1. B$_3$Fe$_7$ in P6$_3$mc: r²SCAN resistivity–mean free path product along the worst axis 24.2 ×10⁻¹⁶ Ω m², charge-current spin polarization P$_j$ 68 %
2. Pd$_4$SnTi in C2/m: r²SCAN resistivity–mean free path product along the worst axis 24.1 ×10⁻¹⁶ Ω m²
3. Au$_9$Ge$_2$Sr$_3$ in Pnnm: r²SCAN resistivity–mean free path product along the worst axis 31.6 ×10⁻¹⁶ Ω m²
4. FeMo$_2$W$_8$ in C2/m: r²SCAN resistivity–mean free path product along the worst axis 23.0 ×10⁻¹⁶ Ω m²
5. Hf3Ti4As4 in Immm: r²SCAN resistivity–mean free path product along the worst axis 25.5 ×10⁻¹⁶ Ω m²
6. MnAu2Zn5 in I4/mmm: r²SCAN resistivity–mean free path product along the worst axis 29.4 ×10⁻¹⁶ Ω m²
7. Au$_2$HfSc in P4/mmm: r²SCAN resistivity–mean free path product along the worst axis 9.67 ×10⁻¹⁶ Ω m²
8. CuLaPtSn$_2$ in P2$_1$/m: r²SCAN resistivity–mean free path product along the worst axis 24.2 ×10⁻¹⁶ Ω m²
9. Ga$_3$IrRu$_2$Zr$_3$ in P$\bar{6}$2m: r²SCAN resistivity–mean free path product along the worst axis 20.9 ×10⁻¹⁶ Ω m²
10. CoIr$_2$Ni in I$\bar{4}$m2: r²SCAN resistivity–mean free path product along the worst axis 14.7 ×10⁻¹⁶ Ω m²
11. Al$_2$CoIr in P4/mmm: r²SCAN resistivity–mean free path product along the worst axis 26.2 ×10⁻¹⁶ Ω m²
12. C$_2$FeSc$_2$ in Pnma: r²SCAN resistivity–mean free path product along the worst axis 48.6 ×10⁻¹⁶ Ω m², charge-current spin polarization P$_j$ 2 %
13. CuGa$_4$Y$_2$Zn$_3$ in P$\bar{4}$m2: r²SCAN resistivity–mean free path product along the worst axis 17.1 ×10⁻¹⁶ Ω m²
14. FePTa$_4$ in P4/mcc: r²SCAN resistivity–mean free path product along the worst axis 61.1 ×10⁻¹⁶ Ω m²
15. Ni$_3$W in Pmmn: r²SCAN resistivity–mean free path product along the worst axis 21.3 ×10⁻¹⁶ Ω m²
16. Ga$_3$Ge$_4$PdSr$_2$ in P$\bar{4}$m2: r²SCAN resistivity–mean free path product along the worst axis 142 ×10⁻¹⁶ Ω m²
17. CaNbRu$_2$ in P4/mmm: r²SCAN resistivity–mean free path product along the worst axis 17.5 ×10⁻¹⁶ Ω m²
18. IrLaSr$_2$ in Amm2: r2SCAN+rVV10 resistivity–mean free path product along the worst axis 67.6 ×10⁻¹⁶ Ω m²
19. LaIrAl2 in R-3m: r²SCAN resistivity–mean free path product along the worst axis 25.1 ×10⁻¹⁶ Ω m²
20. FeHfPt$_2$ in P4/mmm: r²SCAN resistivity–mean free path product along the worst axis 18.3 ×10⁻¹⁶ Ω m², charge-current spin polarization P$_j$ -31 %
21. SiTe in P$\bar{3}$m1: r2SCAN+rVV10 resistivity–mean free path product along the worst axis 346 ×10⁻¹⁶ Ω m²
22. Ti5NbNi4 in P4/mmm: r²SCAN resistivity–mean free path product along the worst axis 25.5 ×10⁻¹⁶ Ω m²
23. Ir$_2$MgSi in P4/mmm: r²SCAN resistivity–mean free path product along the worst axis 14.9 ×10⁻¹⁶ Ω m²
24. ZrPd2In2 in Pmmn: r²SCAN resistivity–mean free path product along the worst axis 59.5 ×10⁻¹⁶ Ω m²
25. Ag$_4$AlZn$_{15}$ in P4/mmm: r²SCAN resistivity–mean free path product along the worst axis 12.3 ×10⁻¹⁶ Ω m²
26. In$_3$Ni in Pnma: r²SCAN resistivity–mean free path product along the worst axis 18.9 ×10⁻¹⁶ Ω m²
27. FePd$_4$ in I4/m: r²SCAN resistivity–mean free path product along the worst axis 13.5 ×10⁻¹⁶ Ω m², charge-current spin polarization P$_j$ 47 %
28. Cr$_2$Li$_5$N$_5$ in P$\bar{1}$: r²SCAN resistivity–mean free path product along the worst axis 611 ×10⁻¹⁶ Ω m², charge-current spin polarization P$_j$ 100 %
29. Ag$_4$Ba$_2$Ga$_3$Zn in P$\bar{4}$m2: r²SCAN resistivity–mean free path product along the worst axis 21.9 ×10⁻¹⁶ Ω m²
30. Al$_6$Ga$_{12}$W in R$\bar{3}$: r²SCAN resistivity–mean free path product along the worst axis 17.1 ×10⁻¹⁶ Ω m²
31. AgAu$_4$Pd$_5$ in P4/mmm: r²SCAN resistivity–mean free path product along the worst axis 15.3 ×10⁻¹⁶ Ω m²
32. Pd$_3$Si$_2$Y in C2/m: r²SCAN resistivity–mean free path product along the worst axis 27.1 ×10⁻¹⁶ Ω m²